Simulation summary

Na3OBr (Pm-3m) / r2SCAN meta-GGA / reciprocal of the direction-averaged inverse hole effective mass 1.632 mₑ
Cs4SnGeICl11 (Cm) / r²SCAN+D3(BJ)-ATM / reciprocal of the direction-averaged inverse hole effective mass 1.287 mₑ / mixing energy relative to Cs4SnGeCl12 and Cs4SnGeI12 in the R-3m structure 10.11 meV atom⁻¹
Mg4SiGe3N8 (P1) / GGA-PBEsol / reciprocal of the direction-averaged inverse hole effective mass 1.742 mₑ / mixing energy relative to MgGeN2 and MgSiN2 in the Pna21 structure 3.398 meV atom⁻¹
AgInBr4 (P21/c) / r2SCAN meta-GGA / reciprocal of the direction-averaged inverse hole effective mass 1.305 mₑ
K4AgAuSbAs (Cm) / mBJ / reciprocal of the direction-averaged inverse hole effective mass 2.338 mₑ
1T-SnSe2, two-dimensional (2D) nanosheet, N = 2 layers / PBE+D3(BJ) / reciprocal of the direction-averaged inverse hole effective mass 0.329 mₑ
Na4SiGeS5O (Cm) / r2SCAN meta-GGA / reciprocal of the direction-averaged inverse hole effective mass 1.301 mₑ
Na2TaNbO6 (R3) / GGA-PBEsol (remark: doubtful) / reciprocal of the direction-averaged inverse hole effective mass 4.610 mₑ
CdZn2O3 (Cmc21) / GGA-PBE (remark: doubtful: the gap is so narrow that the bands may be inverted) / reciprocal of the direction-averaged inverse hole effective mass 0.192 mₑ
Cd3Br4Cl2 (P-1), sheet, 2 layers / DFT-LDA (remark: doubtful) / reciprocal of the direction-averaged inverse hole effective mass 1.544 mₑ
PtS2 (P-3m1), two-dimensional (2D) nanosheet, layer count 1 / DFT-LDA (remark: doubtful) / reciprocal of the direction-averaged inverse hole effective mass 0.732 mₑ
SnGe2N4 (I-42d) / r2SCAN meta-GGA (remark: doubtful) / reciprocal of the direction-averaged inverse hole effective mass 2.004 mₑ
RbAlHf2O6 (P4/mmm) / GGA-PBE (remark: doubtful) / reciprocal of the direction-averaged inverse hole effective mass 2.696 mₑ
HfZr2O6 (C2) / WC (remark: doubtful) / reciprocal of the direction-averaged inverse hole effective mass 1.940 mₑ
In2GaAlO6 (R3) / PW91 (remark: doubtful) / reciprocal of the direction-averaged inverse hole effective mass 1.626 mₑ
Mg6As2BiSb (Fmm2) / r²SCAN+rVV10 (remark: doubtful) / reciprocal of the direction-averaged inverse hole effective mass 0.397 mₑ